First-principles data

rev-vdW-DF2 run on F3P in Ama2, No. 40, (100) biaxial strain, ε = +1.5% finished: ΔE vs. the undeformed cell = -0.447 meV atom⁻¹, average in-plane stress (tensile positive) = 0.242 GPa
r²SCAN+D3(BJ) run on Hf2Se10Sn2Zr in P-3m1, No. 164, (0001) biaxial strain, ε = +1% finished: ΔE vs. the undeformed cell = 2.136 meV atom⁻¹, average in-plane stress (tensile positive) = 1.357 GPa
Stillinger-Weber (force field) run on Cd3Se5TeZn3 in P3m1, No. 156, (0001) biaxial strain, ε = +0.8% finished: ΔE vs. the undeformed cell = 1.254 meV atom⁻¹, average in-plane stress (tensile positive) = 0.965 GPa
LDA run on hexagonal WSi2 in P6222, +2% uniaxial strain along [0001], other dimensions held finished: ΔE vs. the undeformed cell = 6.520 meV atom⁻¹, longitudinal stress in uniaxial tension (+) or compression (−) = 8.255 GPa